{"formula": "hexagonal CsDyS2", "sg": "P6_3/mmc, No. 194", "case": "n-type carriers", "xc": "r²SCAN with spin–orbit coupling", "Seebeck coefficient α for a doping density of 1e+18/cm³ at 900 K [uV/K]": -656, "Seebeck coefficient α for a doping density of 1e+19/cm³ at 900 K [uV/K]": -458, "Seebeck coefficient α for a doping density of 1e+20/cm³ at 900 K [uV/K]": -263, "Seebeck coefficient α for a doping density of 1e+21/cm³ at 900 K [uV/K]": -96}
{"formula": "orthorhombic Cu2SiSeS2", "sg": "Imm2, No. 44", "case": "n-type carriers", "xc": "HSE06 with spin–orbit coupling", "Seebeck coefficient α for a doping density of 1e+18/cm³ at 900 K [uV/K]": -643, "Seebeck coefficient α for a doping density of 1e+19/cm³ at 900 K [uV/K]": -449, "Seebeck coefficient α for a doping density of 1e+20/cm³ at 900 K [uV/K]": -255, "Seebeck coefficient α for a doping density of 1e+21/cm³ at 900 K [uV/K]": -86}
{"formula": "monoclinic ordered Hf0.5Zr0.5O2", "sg": "P2_1/c, No. 14", "case": "hole transport", "xc": "r²SCAN with spin–orbit coupling", "Seebeck coefficient α for a doping density of 1e+18/cm³ at 900 K [uV/K]": 727, "Seebeck coefficient α for a doping density of 1e+19/cm³ at 900 K [uV/K]": 529, "Seebeck coefficient α for a doping density of 1e+20/cm³ at 900 K [uV/K]": 332, "Seebeck coefficient α for a doping density of 1e+21/cm³ at 900 K [uV/K]": 154}
{"formula": "trigonal BaCa2S3", "sg": "P-3m1, No. 164", "case": "n-type carriers", "xc": "r²SCAN with spin–orbit coupling", "Seebeck coefficient α for a doping density of 1e+18/cm³ at 900 K [uV/K]": -648, "Seebeck coefficient α for a doping density of 1e+19/cm³ at 900 K [uV/K]": -450, "Seebeck coefficient α for a doping density of 1e+20/cm³ at 900 K [uV/K]": -256, "Seebeck coefficient α for a doping density of 1e+21/cm³ at 900 K [uV/K]": -91}
{"formula": "CsCl-type rhodium aluminide", "case": "n-type carriers", "xc": "r²SCAN with spin–orbit coupling", "remark": "The undoped crystal's own electrons and holes change the coefficient by 10 μV/K or more up to 10²¹ per cm³ at 300 K, up to 10²¹ at 600 K and up to 10²¹ at 900 K, and the second set's often at heavier doping and lower temperature too. Those values hang on the overlap, and on giving electrons and holes the same relaxation time. HSE06 gives these bands no gap", "Seebeck coefficient α for a doping density of 1e+18/cm³ at 900 K [uV/K]": -13, "Seebeck coefficient α for a doping density of 1e+19/cm³ at 900 K [uV/K]": -13, "Seebeck coefficient α for a doping density of 1e+20/cm³ at 900 K [uV/K]": -13, "Seebeck coefficient α for a doping density of 1e+21/cm³ at 900 K [uV/K]": -16}
{"formula": "monoclinic Ba5SrS6", "sg": "C2/m, No. 12", "case": "hole transport", "xc": "HSE06 with spin–orbit coupling", "Seebeck coefficient α for a doping density of 1e+18/cm³ at 900 K [uV/K]": 784, "Seebeck coefficient α for a doping density of 1e+19/cm³ at 900 K [uV/K]": 585, "Seebeck coefficient α for a doping density of 1e+20/cm³ at 900 K [uV/K]": 388, "Seebeck coefficient α for a doping density of 1e+21/cm³ at 900 K [uV/K]": 201}
{"formula": "BiCu2AlSe4", "sg": "I-42m", "case": "electrons", "xc": "HSE06 with spin–orbit coupling", "Seebeck coefficient α for a doping density of 1e+18/cm³ at 900 K [uV/K]": 85, "Seebeck coefficient α for a doping density of 1e+19/cm³ at 900 K [uV/K]": -4, "Seebeck coefficient α for a doping density of 1e+20/cm³ at 900 K [uV/K]": -203, "Seebeck coefficient α for a doping density of 1e+21/cm³ at 900 K [uV/K]": -79}
{"formula": "orthorhombic Ba2PdH4", "sg": "Pnma, No. 62", "case": "n-type carriers", "xc": "HSE06 with spin–orbit coupling", "Seebeck coefficient α for a doping density of 1e+18/cm³ at 900 K [uV/K]": -736, "Seebeck coefficient α for a doping density of 1e+19/cm³ at 900 K [uV/K]": -538, "Seebeck coefficient α for a doping density of 1e+20/cm³ at 900 K [uV/K]": -342, "Seebeck coefficient α for a doping density of 1e+21/cm³ at 900 K [uV/K]": -163}
{"formula": "beta-lead(IV) oxide", "sg": "P4_2/mnm, No. 136", "case": "hole transport", "xc": "r²SCAN with spin–orbit coupling", "remark": "The undoped crystal's own electrons and holes change the coefficient by 10 μV/K or more up to 10²⁰ per cm³ at 300 K, up to 10²¹ at 600 K and up to 10²¹ at 900 K, and the second set's often at heavier doping and lower temperature too. Those values, of which some even have their sign reversed, hang on the overlap, and on giving electrons and holes the same relaxation time. r2SCAN can close a real gap. HSE06 gives these bands a gap of 0.07 eV", "Seebeck coefficient α for a doping density of 1e+18/cm³ at 900 K [uV/K]": -20, "Seebeck coefficient α for a doping density of 1e+19/cm³ at 900 K [uV/K]": -18, "Seebeck coefficient α for a doping density of 1e+20/cm³ at 900 K [uV/K]": -4, "Seebeck coefficient α for a doping density of 1e+21/cm³ at 900 K [uV/K]": 106}
{"formula": "tetragonal Ta2Co2AlSb", "sg": "I-42d, No. 122", "case": "n-type carriers", "xc": "HSE06 with spin–orbit coupling", "Seebeck coefficient α for a doping density of 1e+18/cm³ at 900 K [uV/K]": -719, "Seebeck coefficient α for a doping density of 1e+19/cm³ at 900 K [uV/K]": -530, "Seebeck coefficient α for a doping density of 1e+20/cm³ at 900 K [uV/K]": -334, "Seebeck coefficient α for a doping density of 1e+21/cm³ at 900 K [uV/K]": -158}
{"formula": "tetragonal CdSiN2", "sg": "I-42d, No. 122", "case": "n-type carriers", "xc": "HSE06 with spin–orbit coupling", "Seebeck coefficient α for a doping density of 1e+18/cm³ at 900 K [uV/K]": -498, "Seebeck coefficient α for a doping density of 1e+19/cm³ at 900 K [uV/K]": -302, "Seebeck coefficient α for a doping density of 1e+20/cm³ at 900 K [uV/K]": -129}
{"formula": "TlBr2", "sg": "Pnna", "case": "electrons", "xc": "r²SCAN with spin–orbit coupling", "Seebeck coefficient α for a doping density of 1e+18/cm³ at 900 K [uV/K]": -631, "Seebeck coefficient α for a doping density of 1e+19/cm³ at 900 K [uV/K]": -434, "Seebeck coefficient α for a doping density of 1e+20/cm³ at 900 K [uV/K]": -248, "Seebeck coefficient α for a doping density of 1e+21/cm³ at 900 K [uV/K]": -93}
{"formula": "rhombohedral BiInF6", "sg": "R-3, No. 148", "case": "n-type carriers", "xc": "r²SCAN with spin–orbit coupling", "Seebeck coefficient α for a doping density of 1e+18/cm³ at 900 K [uV/K]": -764, "Seebeck coefficient α for a doping density of 1e+19/cm³ at 900 K [uV/K]": -565, "Seebeck coefficient α for a doping density of 1e+20/cm³ at 900 K [uV/K]": -368, "Seebeck coefficient α for a doping density of 1e+21/cm³ at 900 K [uV/K]": -173}
{"formula": "orthorhombic Ca4N2S", "sg": "Cmcm, No. 63", "case": "n-type carriers", "xc": "r²SCAN with spin–orbit coupling", "Seebeck coefficient α for a doping density of 1e+18/cm³ at 900 K [uV/K]": -576, "Seebeck coefficient α for a doping density of 1e+19/cm³ at 900 K [uV/K]": -380, "Seebeck coefficient α for a doping density of 1e+20/cm³ at 900 K [uV/K]": -202, "Seebeck coefficient α for a doping density of 1e+21/cm³ at 900 K [uV/K]": -93}
{"formula": "fluorite-type uranium dinitride", "case": "n-type carriers", "xc": "r²SCAN with spin–orbit coupling", "remark": "The undoped crystal's own electrons and holes change the coefficient by 10 μV/K or more up to 10¹⁹ per cm³ at 600 K and up to 10²⁰ at 900 K, and the second set's often at heavier doping and lower temperature too. Those values, of which some even have their sign reversed, hang on the gap, and on giving electrons and holes the same relaxation time. r2SCAN usually makes a gap too narrow. HSE06 gives these bands a gap of 1.35 eV", "Seebeck coefficient α for a doping density of 1e+18/cm³ at 900 K [uV/K]": 126, "Seebeck coefficient α for a doping density of 1e+19/cm³ at 900 K [uV/K]": -7, "Seebeck coefficient α for a doping density of 1e+20/cm³ at 900 K [uV/K]": -412, "Seebeck coefficient α for a doping density of 1e+21/cm³ at 900 K [uV/K]": -275}
{"formula": "monoclinic palladium(II) sulfate", "sg": "C2/c, No. 15", "case": "hole transport", "xc": "r²SCAN with spin–orbit coupling", "remark": "The undoped crystal's own electrons and holes change the coefficient by 10 μV/K or more up to 10¹⁸ per cm³ at 900 K, and the second set's often at heavier doping and lower temperature too. Those values hang on the gap, and on giving electrons and holes the same relaxation time. r2SCAN usually makes a gap too narrow. HSE06 gives these bands a gap of 3.15 eV; The holes are so heavy that they may hop rather than move in bands, which the calculation assumes", "Seebeck coefficient α for a doping density of 1e+18/cm³ at 900 K [uV/K]": 733, "Seebeck coefficient α for a doping density of 1e+19/cm³ at 900 K [uV/K]": 641, "Seebeck coefficient α for a doping density of 1e+20/cm³ at 900 K [uV/K]": 443, "Seebeck coefficient α for a doping density of 1e+21/cm³ at 900 K [uV/K]": 243}
{"formula": "cubic TbCu4In", "sg": "F-43m, No. 216", "case": "n-type carriers", "xc": "HSE06", "Seebeck coefficient α for a doping density of 1e+18/cm³ at 900 K [uV/K]": 24, "Seebeck coefficient α for a doping density of 1e+19/cm³ at 900 K [uV/K]": 18, "Seebeck coefficient α for a doping density of 1e+20/cm³ at 900 K [uV/K]": -32}
{"formula": "NaCl-type terbium arsenide", "case": "hole transport", "xc": "r²SCAN with spin–orbit coupling", "remark": "The undoped crystal's own electrons and holes change the coefficient by 10 μV/K or more up to 10²⁰ per cm³ at 300 K, up to 10²¹ at 600 K and up to 10²¹ at 900 K, and the second set's often at heavier doping and lower temperature too. Those values, of which some even have their sign reversed, hang on the overlap, and on giving electrons and holes the same relaxation time. r2SCAN can close a real gap. In the DFT code and without spin-orbit coupling, HSE06 gives these bands no gap", "Seebeck coefficient α for a doping density of 1e+18/cm³ at 900 K [uV/K]": -18, "Seebeck coefficient α for a doping density of 1e+19/cm³ at 900 K [uV/K]": -18, "Seebeck coefficient α for a doping density of 1e+20/cm³ at 900 K [uV/K]": -14, "Seebeck coefficient α for a doping density of 1e+21/cm³ at 900 K [uV/K]": 31}
{"formula": "triclinic BGGSe", "sg": "P1, No. 1", "case": "n-type carriers", "xc": "HSE06 with spin–orbit coupling", "Seebeck coefficient α for a doping density of 1e+18/cm³ at 900 K [uV/K]": -716, "Seebeck coefficient α for a doping density of 1e+19/cm³ at 900 K [uV/K]": -517, "Seebeck coefficient α for a doping density of 1e+20/cm³ at 900 K [uV/K]": -320, "Seebeck coefficient α for a doping density of 1e+21/cm³ at 900 K [uV/K]": -126}
{"formula": "rhombohedral barium hexafluorotitanate", "sg": "R-3m, No. 166", "case": "hole transport", "xc": "r²SCAN with spin–orbit coupling", "Seebeck coefficient α for a doping density of 1e+18/cm³ at 900 K [uV/K]": 800, "Seebeck coefficient α for a doping density of 1e+19/cm³ at 900 K [uV/K]": 602, "Seebeck coefficient α for a doping density of 1e+20/cm³ at 900 K [uV/K]": 404, "Seebeck coefficient α for a doping density of 1e+21/cm³ at 900 K [uV/K]": 210}
{"formula": "NaMgSb", "sg": "P4/nmm", "case": "electrons", "xc": "HSE06 with spin–orbit coupling", "Seebeck coefficient α for a doping density of 1e+18/cm³ at 900 K [uV/K]": -648, "Seebeck coefficient α for a doping density of 1e+19/cm³ at 900 K [uV/K]": -451, "Seebeck coefficient α for a doping density of 1e+20/cm³ at 900 K [uV/K]": -258, "Seebeck coefficient α for a doping density of 1e+21/cm³ at 900 K [uV/K]": -102}
{"formula": "monoclinic Na2TiOS2", "sg": "P2_1/c, No. 14", "case": "n-type carriers", "xc": "HSE06 with spin–orbit coupling", "remark": "The electrons are so heavy that they may hop rather than move in bands, which the calculation assumes", "Seebeck coefficient α for a doping density of 1e+18/cm³ at 900 K [uV/K]": -838, "Seebeck coefficient α for a doping density of 1e+19/cm³ at 900 K [uV/K]": -640, "Seebeck coefficient α for a doping density of 1e+20/cm³ at 900 K [uV/K]": -441, "Seebeck coefficient α for a doping density of 1e+21/cm³ at 900 K [uV/K]": -243}
{"formula": "Ca4MgAl2Si3O14", "sg": "P1", "case": "holes", "xc": "HSE06 with spin–orbit coupling", "remark": "The holes are so heavy that they may hop rather than move in bands, which the calculation assumes", "Seebeck coefficient α for a doping density of 1e+18/cm³ at 900 K [uV/K]": 761, "Seebeck coefficient α for a doping density of 1e+19/cm³ at 900 K [uV/K]": 563, "Seebeck coefficient α for a doping density of 1e+20/cm³ at 900 K [uV/K]": 364, "Seebeck coefficient α for a doping density of 1e+21/cm³ at 900 K [uV/K]": 160}
{"formula": "CaGa4O7", "sg": "C2/c", "case": "electrons", "xc": "HSE06 with spin–orbit coupling", "Seebeck coefficient α for a doping density of 1e+18/cm³ at 900 K [uV/K]": -511, "Seebeck coefficient α for a doping density of 1e+19/cm³ at 900 K [uV/K]": -315, "Seebeck coefficient α for a doping density of 1e+20/cm³ at 900 K [uV/K]": -138}
{"formula": "cubic Nb3Sb2Te5", "sg": "I-43m, No. 217", "case": "hole transport", "xc": "r²SCAN with spin–orbit coupling", "remark": "The undoped crystal's own electrons and holes change the coefficient by 10 μV/K or more up to 10¹⁹ per cm³ at 900 K, and the second set's often at heavier doping and lower temperature too. Those values hang on the gap, and on giving electrons and holes the same relaxation time. r2SCAN usually makes a gap too narrow. HSE06 gives these bands a gap of 1.17 eV", "Seebeck coefficient α for a doping density of 1e+18/cm³ at 900 K [uV/K]": 305, "Seebeck coefficient α for a doping density of 1e+19/cm³ at 900 K [uV/K]": 537, "Seebeck coefficient α for a doping density of 1e+20/cm³ at 900 K [uV/K]": 357, "Seebeck coefficient α for a doping density of 1e+21/cm³ at 900 K [uV/K]": 162}
{"formula": "La2PtO4", "sg": "Cmce", "case": "holes", "xc": "r²SCAN with spin–orbit coupling", "remark": "The undoped crystal's own electrons and holes change the coefficient by 10 μV/K or more up to 10¹⁸ per cm³ at 600 K and up to 10²⁰ at 900 K, and the second set's often at heavier doping and lower temperature too. Those values, of which some even have their sign reversed, hang on the gap, and on giving electrons and holes the same relaxation time. r2SCAN usually makes a gap too narrow. HSE06 gives these bands a gap of 1.76 eV", "Seebeck coefficient α for a doping density of 1e+18/cm³ at 900 K [uV/K]": -106, "Seebeck coefficient α for a doping density of 1e+19/cm³ at 900 K [uV/K]": 122, "Seebeck coefficient α for a doping density of 1e+20/cm³ at 900 K [uV/K]": 431, "Seebeck coefficient α for a doping density of 1e+21/cm³ at 900 K [uV/K]": 250}
{"formula": "triclinic NaSn(C2O4)F·H2O", "sg": "P-1, No. 2", "case": "hole transport", "xc": "HSE06 with spin–orbit coupling", "Seebeck coefficient α for a doping density of 1e+18/cm³ at 900 K [uV/K]": 724, "Seebeck coefficient α for a doping density of 1e+19/cm³ at 900 K [uV/K]": 526, "Seebeck coefficient α for a doping density of 1e+20/cm³ at 900 K [uV/K]": 327, "Seebeck coefficient α for a doping density of 1e+21/cm³ at 900 K [uV/K]": 131}
{"formula": "monoclinic Sb3O4F", "sg": "P2_1/c, No. 14", "case": "n-type carriers", "xc": "HSE06 with spin–orbit coupling", "Seebeck coefficient α for a doping density of 1e+18/cm³ at 900 K [uV/K]": -715, "Seebeck coefficient α for a doping density of 1e+19/cm³ at 900 K [uV/K]": -517, "Seebeck coefficient α for a doping density of 1e+20/cm³ at 900 K [uV/K]": -321, "Seebeck coefficient α for a doping density of 1e+21/cm³ at 900 K [uV/K]": -145}
{"formula": "NdIrSi3", "sg": "I4mm", "case": "electrons", "xc": "HSE06", "Seebeck coefficient α for a doping density of 1e+18/cm³ at 900 K [uV/K]": 8, "Seebeck coefficient α for a doping density of 1e+19/cm³ at 900 K [uV/K]": 8, "Seebeck coefficient α for a doping density of 1e+20/cm³ at 900 K [uV/K]": 8, "Seebeck coefficient α for a doping density of 1e+21/cm³ at 900 K [uV/K]": 7}
{"formula": "triclinic Ba3Te4O11", "sg": "P-1, No. 2", "case": "n-type carriers", "xc": "r²SCAN with spin–orbit coupling", "Seebeck coefficient α for a doping density of 1e+18/cm³ at 900 K [uV/K]": -704, "Seebeck coefficient α for a doping density of 1e+19/cm³ at 900 K [uV/K]": -506, "Seebeck coefficient α for a doping density of 1e+20/cm³ at 900 K [uV/K]": -307, "Seebeck coefficient α for a doping density of 1e+21/cm³ at 900 K [uV/K]": -105}
{"formula": "rhombohedral lithium hexafluorophosphate", "sg": "R-3, No. 148", "case": "hole transport", "xc": "HSE06 with spin–orbit coupling", "remark": "The holes are so heavy that they may hop rather than move in bands, which the calculation assumes", "Seebeck coefficient α for a doping density of 1e+18/cm³ at 900 K [uV/K]": 956, "Seebeck coefficient α for a doping density of 1e+19/cm³ at 900 K [uV/K]": 758, "Seebeck coefficient α for a doping density of 1e+20/cm³ at 900 K [uV/K]": 560, "Seebeck coefficient α for a doping density of 1e+21/cm³ at 900 K [uV/K]": 360}
{"formula": "NbSb2", "sg": "C2/m", "case": "electrons", "xc": "r²SCAN with spin–orbit coupling", "remark": "The undoped crystal's own electrons and holes change the coefficient by 10 μV/K or more up to 10²⁰ per cm³ at 300 K, up to 10²⁰ at 600 K and up to 10²¹ at 900 K, and the second set's often at heavier doping and lower temperature too. Those values hang on the overlap, and on giving electrons and holes the same relaxation time. HSE06 gives these bands no gap", "Seebeck coefficient α for a doping density of 1e+18/cm³ at 900 K [uV/K]": -20, "Seebeck coefficient α for a doping density of 1e+19/cm³ at 900 K [uV/K]": -20, "Seebeck coefficient α for a doping density of 1e+20/cm³ at 900 K [uV/K]": -29, "Seebeck coefficient α for a doping density of 1e+21/cm³ at 900 K [uV/K]": -57}